First-principles data

| Compound | Space group | Method | Remark | Formation energy per atom [eV per atom] |
|---|---|---|---|---|
| Zr<sub>2</sub>MoCu | P4/mmm | MACE-MPA-0 (machine-learned potential) | - | -0.11 |
| Ti<sub>2</sub>NiZn<sub>5</sub> | I4/mmm | PBEsol | - | -0.21 |
| Nb4Mo5 | I4/mmm | PET-MAD-S 1.6 (machine-learned potential) | - | -0.05 |
| HgGaSbTe | R3m | HSE06 | doubtful: it includes the strain energy of another functional's geometry | -0.25 |
| ordered MgS<sub>0.2</sub>Se<sub>0.8</sub> | I-4 | PBEsol | - | -1.25 |
| Sr<sub>2</sub>ScBiO<sub>6</sub> | R-3 | SOGGA | - | -2.49 |
| Ge3Si3N8 | Cc | r²SCAN+D3(BJ) | doubtful: it includes the strain energy of another functional's geometry | -0.76 |
| Sc<sub>3</sub>CuO | Cmcm | MACE-MPA-0 (machine-learned potential) | - | -1.37 |
| Sc<sub>2</sub>NS | P6<sub>3</sub>/mmc | HSE06 | doubtful: it includes the strain energy of another functional's geometry | -2.04 |
| Sc<sub>3</sub>SbSe<sub>2</sub> | C2/c | vdW-DF3-opt1 | doubtful: it includes the strain energy of another functional's geometry | -1.46 |
| Ti<sub>4</sub>CuAl<sub>3</sub> | R3m | PBEsol | - | -0.12 |
| YGaI4 | C2/m | r²SCAN+rVV10 | - | -1.43 |
| Hf<sub>2</sub>TaS<sub>3</sub>Te<sub>3</sub> | Cm | rMS-RPBEl | doubtful: it includes the strain energy of another functional's geometry | -0.96 |
| TiW8 | I4/mmm | r2SCAN | - | -0.06 |
| TaCu<sub>2</sub>Co<sub>3</sub>Al<sub>3</sub> | Amm2 | r2SCAN | - | -0.13 |
| ordered Rb<sub>0.25</sub>K<sub>0.75</sub>Cl<sub>2</sub> | P1 | PET-MAD-S 1.6 (machine-learned potential) | - | -1.55 |
| ordered Mg<sub>2</sub>Si<sub>0.25</sub>Ge<sub>0.75</sub> | Pm-3m | r2SCAN | - | -0.31 |
| ordered Mg<sub>0.2</sub>Zn<sub>0.8</sub>Pt | P4/mmm | PBEsol | - | -0.62 |
| Cs3La3TeS5 | Cm | PBEsol | - | -1.82 |
| NiAgCu5 | I4mm | LDA | doubtful: it includes the strain energy of another functional's geometry | 0.06 |
| Sc<sub>4</sub>BiTe<sub>2</sub>Se | I4/mmm | PBEsol | - | -1.16 |
| In2Al3Sb5 | Imm2 | PET-MAD-S 1.6 (machine-learned potential) | - | -0.25 |
| Zr4Ni3PdBi4 | Fmm2 | r²SCAN+D3(BJ) | - | -0.42 |
| full-Heusler Sr<sub>2</sub>AuBi | - | HSE06 | - | -0.91 |
| Zr<sub>5</sub>NO<sub>2</sub> | C2/c | PBEsol | - | -1.90 |
| CdBi<sub>2</sub>S<sub>4</sub> | C2/m | r2SCAN | - | -0.55 |
| Mg2Rh2Zn | P4/mbm | r2SCAN | - | -0.44 |
| FePdNi3 | P-1 | r²SCAN-L | doubtful: it includes the strain energy of another functional's geometry | -0.02 |
| Hf<sub>2</sub>TiSi<sub>2</sub> | C2/m | MACE-MPA-0 (machine-learned potential) | - | -0.70 |
| Au<sub>7</sub>Sb<sub>3</sub> | C2/m | PBEsol | - | 0.02 |
| LuAg<sub>4</sub> | I4/m | PET-OMat-S (machine-learned potential) | - | -0.24 |
| ordered PtTe<sub>0.875</sub>Se<sub>0.125</sub> | R3m | r²SCAN+D3(BJ) | - | -0.37 |